Simulation summary

- SiGe7 (space group #25): PET-MAD-S 1.6 (machine-learned potential) formation energy 0.00 eV atom⁻¹
- InGaNSb (space group #156): PET-OMat-S (machine-learned potential) formation energy 0.06 eV atom⁻¹
- magnesium mercury zinc selenide Mg2HgZnSe4 (space group #99): PBEsol formation energy -0.72 eV atom⁻¹
- titanium tin telluride TiSnTe4 (space group #74): PBEsol formation energy -0.37 eV atom⁻¹
- lead mercury telluride Pb3HgTe4 (space group #160): PBEsol formation energy -0.11 eV atom⁻¹
- δ-Al3Pd2 (space group #164): MACE-MPA-0 (machine-learned potential) formation energy -0.75 eV atom⁻¹
- titanium vanadium silicide TiVSi4 (space group #38): LDA formation energy -0.51 eV atom⁻¹
- CdZn4SeTe4 (space group #166): MACE-MPA-0 (machine-learned potential) formation energy -0.25 eV atom⁻¹